{"compound": "Ag4(PO4)I", "space_group": "No. 11", "method": "r²SCAN, averaged at 300 K", "mean hole mass [mₑ]": 1.50}
{"compound": "TlOCl", "space_group": "No. 166", "system": "start: r²SCAN", "method": "GW (G0W0@r²SCAN)", "theoretical band gap [eV]": 1.90}
{"compound": "Zr4CON2", "space_group": "No. 166", "method": "DFT (r2SCAN)", "magnetic moment [μB per atom]": 0.00}
{"compound": "intermetallic LaY", "space_group": "No. 141", "method": "linear response in PBEsol", "electron-phonon coupling λ": 1.49}
{"compound": "strontium indium iodide (SrInI)", "space_group": "No. 164", "method": "r²SCAN+rVV10", "volume [Å³ per atom]": 38.9}
{"compound": "HfGeTe", "space_group": "No. 129", "method": "DFT (r2SCAN)", "density [g/cm³]": 8.90, "energy above competing phases [meV/atom]": -26, "cohesive energy [eV/atom]": 4.96, "states at Fermi level [per eV per atom]": 0.21, "measured": "density = 9.88 g/cm³ (tetragonal, X-ray density)"}
{"compound": "cristobalite-type BAsO4", "method": "time-dependent r²SCAN", "main peak of electron energy loss by TDDFT [eV]": 25.6}
{"compound": "potassium telluride (K2Te3)", "space_group": "No. 15", "system": "gap: HSE06, wavelength: 589, thickness: 500", "method": "r²SCAN with independent particles and HSE06's gap", "electronic permittivity by independent particles": 7.87}
{"compound": "bismuth gold oxide (BiAuO2)", "space_group": "No. 166", "method": "r²SCAN+rVV10", "volume [Å³ per atom]": 18.2}
{"compound": "sodium silver oxide (NaAg3O2)", "space_group": "No. 72", "method": "hybrid DFT (HSE06)", "theoretical least direct gap [eV]": 1.79, "density [g/cm³]": 6.43, "energy above competing phases [meV/atom]": -16}
{"compound": "titanium tin oxide (TiSn2O6)", "space_group": "No. 8", "method": "DFT (r2SCAN)", "magnetic moment [μB per atom]": 0.00}
{"compound": "NaMg2GeN2", "space_group": "No. 11", "method": "r²SCAN+rVV10", "magnetic moment [μB per atom]": 0.00}